| formula | symmetry | system | method | remark | result |
|---|---|---|---|---|---|
| Al2W3HfC2 | P3m1, #156 | - | PBE | - | density of states N(E) averaged over approximately E_F ± 0.4 eV 0.428 states/eV per atom |
| InHf3N4 | Pm-3m, #221 | Zr_Hf, 1 in 24 | PBEsol | doubtful | density of states N(E) averaged over approximately E_F ± 0.4 eV 0.350 states/eV per atom |
| Pt3LaSi | Pmm2, #25 | Ga_Si, 1 in 6 | r2SCAN | - | density of states N(E) averaged over approximately E_F ± 0.4 eV 0.461 states/eV per atom |
| HfTaC2 | P4/mmm | - | rev-vdW-DF2 | - | density of states N(E) averaged over approximately E_F ± 0.4 eV 0.261 states/eV per atom |
| Si6C5Ge | P1 | Bi substituting for Ge, 1 in 4 | PBEsol | - | density of states N(E) averaged over approximately E_F ± 0.4 eV 0.081 states/eV per atom |
| Co5Fe | P-6m2, #187 | Al_Co (site 2 of 3), 20% Al | WC | - | density of states N(E) averaged over approximately E_F ± 0.4 eV 1.112 states/eV per atom; DOS spin polarization near E_F -24.18 %; cell spin magnetic moment 7.317 Bohr magnetons; maximum site-projected spin moment 2.275 Bohr magnetons |
| ordered Zr0.5Ti0.5N | R-3m, #166 | Vac_N^{0} (next to 6 Zr), 32-atom cell | PBEsol | - | density of states N(E) averaged over approximately E_F ± 0.4 eV 0.372 states/eV per atom |
| ordered Ta0.6Nb0.4C | R-3m, #166 | - | LDA | - | density of states N(E) averaged over approximately E_F ± 0.4 eV 0.332 states/eV per atom |